Calculated properties

[r2SCAN+rVV10] wurtzite AlN with Ga on 8.33% of the cation sites, stress-free, one quasi-random Al44Ga4N48 cell, uniform polarization reversal through the layered hexagonal structure (remark: this method missed its lab check; real films switch at far lower fields): intrinsic coercive field for forward switching, from the steepest slope of the energy path = 34.2 MV/cm, Ec,int from the path's maximum slope, backward direction = 34.1 MV/cm
[r2SCAN+rVV10] cation-codoped polar orthorhombic HfO2 containing Lu (3.12% of cation sites) and Ta (3.12% of cation sites), zero stress, single Hf30LuTaO64 SQS, homogeneous polarization switching via Pbcm, O ions crossing the cation planes (remark: this method missed its lab check; real films switch at far lower fields): intrinsic coercive field for forward switching, from the steepest slope of the energy path = 18.5 MV/cm, Ec,int from the path's maximum slope, backward direction = 18.8 MV/cm
[DFT (LDA)] polar orthorhombic (Pca21) ZrO2 with Sc on 6.25% of the cation sites and compensating vacancies on 1.56% of the O sites, (111) film at 0% biaxial strain, one quasi-random Zr30Sc2O63 cell, uniform polarization reversal through the tetragonal structure (remark: the same calculation in r2SCAN+rVV10 missed its lab check; real films switch at far lower fields): intrinsic coercive field for forward switching, from the steepest slope of the energy path = 8.4 MV/cm, Ec,int from the path's maximum slope, backward direction = 7.4 MV/cm
[DFT-PBEsol] Sc- and F-doped o-ZrO2 (Pca2₁), Sc on 6.25% of cation sites and F on 3.12% of anion sites, zero stress, single Zr30Sc2O62F2 SQS, homogeneous polarization switching via Pbcm, O ions crossing the cation planes (remark: the same calculation in r2SCAN+rVV10 missed its lab check; real films switch at far lower fields): intrinsic coercive field for forward switching, from the steepest slope of the energy path = 13.9 MV/cm, Ec,int from the path's maximum slope, backward direction = 13.9 MV/cm
[DFT-PBEsol] polar orthorhombic (Pca21) Hf0.5Zr0.5O2 with Ca on 6.25% of the cation sites and Nb on 12.5% of the cation sites, stress-free, one quasi-random Hf13Zr13Nb4Ca2O64 cell, uniform polarization reversal with the polar and spacer layers swapping roles (remark: the same calculation in r2SCAN+rVV10 missed its lab check; real films switch at far lower fields): intrinsic coercive field for forward switching, from the steepest slope of the energy path = 10.2 MV/cm, Ec,int from the path's maximum slope, backward direction = 9.8 MV/cm
[DFT-PBEsol] wurtzite GaN with Zn on 25% of the cation sites and Hf on 25% of the cation sites, stress-free, one quasi-random Ga24Zn12Hf12N48 cell, uniform polarization reversal through the layered hexagonal structure (remark: the same calculation in r2SCAN+rVV10 missed its lab check; real films switch at far lower fields): intrinsic coercive field for forward switching, from the steepest slope of the energy path = 16.1 MV/cm, Ec,int from the path's maximum slope, backward direction = 16.9 MV/cm
[r2SCAN+rVV10] wurtzite AlN with Zn on 6.25% of the cation sites and compensating vacancies on 2.08% of the N sites, stress-free, one quasi-random Al45Zn3N47 cell, uniform polarization reversal through the layered hexagonal structure (remark: this method missed its lab check; real films switch at far lower fields): intrinsic coercive field for forward switching, from the steepest slope of the energy path = 28.9 MV/cm, Ec,int from the path's maximum slope, backward direction = 28.6 MV/cm
[r2SCAN+rVV10] polar orthorhombic (Pca21) ZrO2 with V on 12.5% of the cation sites and compensating vacancies on 3.12% of the cation sites, stress-free, one quasi-random Zr27V4O64 cell, uniform polarization reversal with the polar and spacer layers swapping roles (remark: this method missed its lab check; real films switch at far lower fields): intrinsic coercive field for forward switching, from the steepest slope of the energy path = 8.7 MV/cm, Ec,int from the path's maximum slope, backward direction = 6.8 MV/cm
[DFT-PBEsol] La- and F-doped o-HfO2 (Pca2₁), La on 3.12% of cation sites and F on 1.56% of anion sites, zero stress, single Hf31LaO63F SQS, homogeneous polarization switching via Pbcm, O ions crossing the cation planes (remark: the same calculation in r2SCAN+rVV10 missed its lab check; real films switch at far lower fields): intrinsic coercive field for forward switching, from the steepest slope of the energy path = 17.3 MV/cm, Ec,int from the path's maximum slope, backward direction = 17.3 MV/cm
[DFT-PBEsol] polar orthorhombic (Pca21) ZrO2 with Sc on 6.25% of the cation sites and Ta on 6.25% of the cation sites, stress-free, one quasi-random Zr28Sc2Ta2O64 cell, uniform polarization reversal with oxygen crossing the cation planes, through Pbcm (remark: the same calculation in r2SCAN+rVV10 missed its lab check; real films switch at far lower fields): intrinsic coercive field for forward switching, from the steepest slope of the energy path = 14.6 MV/cm, Ec,int from the path's maximum slope, backward direction = 14.5 MV/cm
[DFT (LDA)] wz-AlN with a cation-site B concentration of 4.17%, (0001) thin film, in-plane biaxial strain -2%, one Al46B2N48 quasirandom supercell, homogeneous ferroelectric switching along the path through the planar h-BN-like configuration (remark: the same calculation in r2SCAN+rVV10 missed its lab check; real films switch at far lower fields): intrinsic coercive field for forward switching, from the steepest slope of the energy path = 46.0 MV/cm, Ec,int from the path's maximum slope, backward direction = 46.0 MV/cm
[DFT-PBEsol] wurtzite Al0.67Sc0.33N co-doped with Mg (2.08% of cation sites) and Hf (2.08% of cation sites), zero external stress, single Al30Sc16HfMgN48 SQS cell, concerted ferroelectric switching via layered hexagonal geometry (remark: the same calculation in r2SCAN+rVV10 missed its lab check; real films switch at far lower fields): intrinsic coercive field for forward switching, from the steepest slope of the energy path = 7.6 MV/cm, Ec,int from the path's maximum slope, backward direction = 6.8 MV/cm
[r2SCAN+rVV10] polar orthorhombic HfO2 (space group 29) with cation-site Ba at 3.12% and compensating O vacancies on 1.56% of the O sublattice, biaxially strained (-3%) (111) film, single Hf31BaO63 SQS, coherent polarization reversal through the tetragonal structure (remark: this method missed its lab check; the tetragonal structure is no minimum here, so the path may pass by others; real films switch at far lower fields): intrinsic coercive field for forward switching, from the steepest slope of the energy path = 26.7 MV/cm, Ec,int from the path's maximum slope, backward direction = 16.0 MV/cm
[DFT-r2SCAN] polar orthorhombic Hf0.5Zr0.5O2 (space group 29) with cation-site Mn at 6.25% and compensating O vacancies on 3.12% of the O sublattice, zero stress, single Hf15Zr15Mn2O62 SQS cell, homogeneous polarization switching with polar and spacer layers interchanged (remark: the same calculation in r2SCAN+rVV10 missed its lab check; real films switch at far lower fields): intrinsic coercive field for forward switching, from the steepest slope of the energy path = 10.2 MV/cm, Ec,int from the path's maximum slope, backward direction = 6.3 MV/cm
[DFT (LDA)] Pca2₁ HfO2 with Zr on 75% of cation sites, the dopants filling neighbouring cation planes one after another along b, crossing pathway (O through the cation planes, via Pbcm), uniform ferroelectric switching in a Zr24Hf8O64 supercell at zero stress (remark: the same calculation in r2SCAN+rVV10 missed its lab check; real films switch at far lower fields): intrinsic coercive field for forward switching, from the steepest slope of the energy path = 15.3 MV/cm, Ec,int from the path's maximum slope, backward direction = 15.3 MV/cm
[r2SCAN+rVV10] polar orthorhombic (Pca21) HfO2 with La on 3.12% of the cation sites and Ta on 3.12% of the cation sites, stress-free, one quasi-random Hf30LaTaO64 cell, uniform polarization reversal with oxygen crossing the cation planes, through Pbcm (remark: this method missed its lab check; real films switch at far lower fields): intrinsic coercive field for forward switching, from the steepest slope of the energy path = 17.8 MV/cm, Ec,int from the path's maximum slope, backward direction = 18.5 MV/cm